Task: estimate the DFT-r2SCAN result for CuMnS2 in P-4m2, #115.
Answer: ρλ along the worst axis 26.1 ×10⁻¹⁶ Ω m² and spin polarisation of the current 100 %